Computed values

Q: What does r2SCAN give for RuCoLa (Imma)?
A: The Vzz(La) is -7.38 ×10²¹ V/m², the η of the EFG at La is 0.78, the La quadrupolar coupling constant CQ (absolute value) is 36.8 MHz, the max. NQR freq. (La) is 7.36 MHz, the Vzz(Co) is -3.70 ×10²¹ V/m² and the η of the EFG at Co is 0.07.

Task: estimate the r2SCAN+rVV10 result for CdTlLiBr4 (P21/m).
Answer: Vzz(Cd) -10.3 ×10²¹ V/m² and η of the EFG at Cd 0.49

Q: What does r2SCAN+rVV10 give for HfLiNaTe3 (P21/m)?
A: The Vzz(Na) is 0.48 ×10²¹ V/m², the η of the EFG at Na is 0.50, the Na quadrupolar coupling constant CQ (absolute value) is 1.21 MHz, the max. NQR freq. (Na) is 0.629 MHz, the Vzz(Li) is -0.034 ×10²¹ V/m² and the η of the EFG at Li is 0.39.

Task: estimate the r2SCAN result for RuY3Ba (P63/mmc).
Answer: Vzz(Ba) 0.36 ×10²¹ V/m², η of the EFG at Ba 0.00, Ba quadrupolar coupling constant CQ (absolute value) 2.05 MHz, max. NQR freq. (Ba) 1.02 MHz, Vzz(Y) -5.86 ×10²¹ V/m² and η of the EFG at Y 0.49

Q: What does r2SCAN give for In3CuSc4 (P4/mmm)?
A: The Vzz(Cu) is 2.67 ×10²¹ V/m², the η of the EFG at Cu is 0.00, the Cu quadrupolar coupling constant CQ (absolute value) is 14.2 MHz and the max. NQR freq. (Cu) is 7.10 MHz.

Task: estimate the r2SCAN+rVV10 result for GaInTl2Br4 (P2/m).
Answer: Vzz(In) 0.62 ×10²¹ V/m², η of the EFG at In 0.89, In quadrupolar coupling constant CQ (absolute value) 11.6 MHz, max. NQR freq. (In) 1.80 MHz, Vzz(Ga) 0.22 ×10²¹ V/m² and η of the EFG at Ga 0.21

Task: estimate the r2SCAN result for Sr2Au3Ge (Pmm2).
Answer: Vzz(Ge) 9.75 ×10²¹ V/m², η of the EFG at Ge 0.34, Ge quadrupolar coupling constant CQ (absolute value) 46.2 MHz and max. NQR freq. (Ge) 7.63 MHz

Task: estimate the r2SCAN result for PuNiSrS3 (Cmcm).
Answer: Vzz(Sr) 3.07 ×10²¹ V/m², η of the EFG at Sr 0.40, Sr quadrupolar coupling constant CQ (absolute value) 22.6 MHz, max. NQR freq. (Sr) 3.72 MHz, Vzz(Ni) -2.56 ×10²¹ V/m² and η of the EFG at Ni 0.62

Task: estimate the r2SCAN result for Na3Ce2ScS6 (C2/m).
Answer: Vzz(Sc) -0.36 ×10²¹ V/m², η of the EFG at Sc 0.23, Sc quadrupolar coupling constant CQ (absolute value) 1.91 MHz and max. NQR freq. (Sc) 0.406 MHz

Q: What does r2SCAN give for Ga2Pd4LaCa (P-6m2)?
A: The Vzz(Ca) is -2.13 ×10²¹ V/m², the η of the EFG at Ca is 0.00, the Ca quadrupolar coupling constant CQ (absolute value) is 2.10 MHz, the max. NQR freq. (Ca) is 0.450 MHz, the Vzz(La) is -11.5 ×10²¹ V/m² and the η of the EFG at La is 0.00.

Q: What does r2SCAN give for ZnPt2Y2 (Immm)?
A: The Vzz(Y) is -3.65 ×10²¹ V/m², the η of the EFG at Y is 0.94, the Vzz(Zn) is 9.97 ×10²¹ V/m², the η of the EFG at Zn is 0.57, the Zn quadrupolar coupling constant CQ (absolute value) is 29.4 MHz and the max. NQR freq. (Zn) is 8.35 MHz.

Task: estimate the r2SCAN result for MoTa (Cmmm).
Answer: Vzz(Ta) 3.32 ×10²¹ V/m², η of the EFG at Ta 0.91, Ta quadrupolar coupling constant CQ (absolute value) 255 MHz, max. NQR freq. (Ta) 49.7 MHz, Vzz(Mo) -1.66 ×10²¹ V/m² and η of the EFG at Mo 0.35